Simulation summary

TiN, uniaxial strain ∥ [001]: +1% | PW91 | frequency of the lowest Γ-point optical mode (negative values denote imaginary frequencies) 475.7 1/cm
Cs₂HfI₆ (Fm3̄m) | PET-OMAD-S (machine-learned potential) | frequency of the lowest Γ-point optical mode (negative values denote imaginary frequencies) 14.92 1/cm
rock-salt AgCl, uniaxial strain ∥ [001]: +1.6% | GGA-PBE | frequency of the lowest Γ-point optical mode (negative values denote imaginary frequencies) 71.63 1/cm | relative permittivity εr (electronic contribution, averaged over directions) 4.933 | direction-averaged n(0) 2.221 | linear birefringence (e-ray index minus o-ray index) -0.038 [experimental value: unstrained AgCl (NaCl type, Fm-3m): electronic permittivity = 4.01; unstrained AgCl (chlorargyrite, Fm-3m): refractive index = 2.071 (at 589 nm)]
HfTiIr₂Si₄ (Pm) | PET-MAD-S 1.6 (machine-learned potential) | frequency of the lowest Γ-point optical mode (negative values denote imaginary frequencies) 56.40 1/cm
AuPd₃ (Pm3̄m), in the unit cell of AuCu₃ | r²SCAN | frequency of the lowest Γ-point optical mode (negative values denote imaginary frequencies) 179.6 1/cm
theta-CuGa2 (P4/mmm), +1.5% biaxial strain in the (001) plane | PET-OMat-S (machine-learned potential) | frequency of the lowest Γ-point optical mode (negative values denote imaginary frequencies) 54.88 1/cm
ordered Ti₂Ge₀.₅Si₀.₅ (P6̄m2) | MACE-MPA-0 (machine-learned potential) | frequency of the lowest Γ-point optical mode (negative values denote imaginary frequencies) 114.5 1/cm
RbLaZr₂O₆ (P4/mmm) | SevenNet-l3i5 (machine-learned potential) | frequency of the lowest Γ-point optical mode (negative values denote imaginary frequencies) -106.9 1/cm
ordered Ta₀.₂₅Nb₀.₇₅Co₂ (P4̄m2) | MACE-MPA-0 (machine-learned potential) | frequency of the lowest Γ-point optical mode (negative values denote imaginary frequencies) 66.06 1/cm
CdZnGa₄O₈ (F4̄3m) | GFN1-xTB (tight binding) | frequency of the lowest Γ-point optical mode (negative values denote imaginary frequencies) 72.72 1/cm
SrZrO3 (Amm2) | SevenNet-l3i5 (machine-learned potential) | frequency of the lowest Γ-point optical mode (negative values denote imaginary frequencies) -27.66 1/cm
ordered Zr₀.₅Hf₀.₅Si (Pmmn) | PET-OMAD-S (machine-learned potential) | frequency of the lowest Γ-point optical mode (negative values denote imaginary frequencies) -112.3 1/cm
NbWS₄, free-standing 2D crystal | GGA-PBEsol | frequency of the lowest Γ-point optical mode (negative values denote imaginary frequencies) 133.5 1/cm
Te-I, biaxially strained by +2% in the (0001) plane | GGA-PBEsol | frequency of the lowest Γ-point optical mode (negative values denote imaginary frequencies) 82.56 1/cm
Ga₂NAs (P4̄m2), [100], [001] shear strain component = +2.25% | GGA-PBEsol | frequency of the lowest Γ-point optical mode (negative values denote imaginary frequencies) 100.6 1/cm
ZnO (P4₂/mnm), pressurized to 3 GPa | SevenNet-l3i5 (machine-learned potential) | frequency of the lowest Γ-point optical mode (negative values denote imaginary frequencies) 39.49 1/cm
ordered GeS₀.₅Se₀.₅ (R3̄m) | GGA-PBE | frequency of the lowest Γ-point optical mode (negative values denote imaginary frequencies) -103.2 1/cm
cubic SrTiO3 (Pm-3m), -1% uniaxial strain along [001] | GGA-PBE | frequency of the lowest Γ-point optical mode (negative values denote imaginary frequencies) -137.8 1/cm
NbMoCN (P3m1) | SevenNet-l3i5 (machine-learned potential) | frequency of the lowest Γ-point optical mode (negative values denote imaginary frequencies) 47.14 1/cm
CdHgSSe (P3m1), ε = +1.6% along [0001], all other strain components zero | PBEsol+D3 | frequency of the lowest Γ-point optical mode (negative values denote imaginary frequencies) 28.35 1/cm
ordered Hf₀.₅Ti₀.₅N (P4/mmm), uniaxial strain ∥ [110]: +1.6% | GGA-PBEsol | frequency of the lowest Γ-point optical mode (negative values denote imaginary frequencies) 196.7 1/cm
cubic Ag2O (Pn-3m), +1.6% biaxial strain in the (110) plane | GGA-PBEsol | frequency of the lowest Γ-point optical mode (negative values denote imaginary frequencies) 40.76 1/cm
YSc₆InN₈ (C2/m) | PET-OMat-S (machine-learned potential) | frequency of the lowest Γ-point optical mode (negative values denote imaginary frequencies) 123.7 1/cm
zinc-blende AlP (F-43m), +2.25% biaxial strain in the (001) plane | RPBE | frequency of the lowest Γ-point optical mode (negative values denote imaginary frequencies) 405.5 1/cm | relative permittivity εr (electronic contribution, averaged over directions) 8.088 | direction-averaged n(0) 2.844 | linear birefringence (e-ray index minus o-ray index) -0.042 [experimental value: unstrained AlP (F-43m): electronic permittivity = 7.5 (300 K); unstrained AlP (zincblende, F-43m): refractive index = 3.027 (300 K)]
LaY₂AlO₆ (Cm) | MACE-MPA-0+D3(BJ) (machine-learned potential) | frequency of the lowest Γ-point optical mode (negative values denote imaginary frequencies) 64.02 1/cm
Sn2GeP4 (P21/m) | PET-OMAD-S (machine-learned potential) | frequency of the lowest Γ-point optical mode (negative values denote imaginary frequencies) -105.9 1/cm
cubic BaSi₂ (P4₁32) | r²SCAN | frequency of the lowest Γ-point optical mode (negative values denote imaginary frequencies) 58.55 1/cm
K2TaSbO6 (P4/mmm) | r²SCAN | frequency of the lowest Γ-point optical mode (negative values denote imaginary frequencies) 65.64 1/cm
AlScSi₂O₇ (C2) | GGA-PBE | frequency of the lowest Γ-point optical mode (negative values denote imaginary frequencies) 108.3 1/cm
Cd2ZnCl6, sheet, +1.2% biaxial strain in its plane | WC | frequency of the lowest Γ-point optical mode (negative values denote imaginary frequencies) 44.02 1/cm
cubic perovskite CsPbF₃ | DFT-LDA | frequency of the lowest Γ-point optical mode (negative values denote imaginary frequencies) -79.50 1/cm
NbTi3Si4 (Pmmm) | PET-OMat-S (machine-learned potential) | frequency of the lowest Γ-point optical mode (negative values denote imaginary frequencies) -26.69 1/cm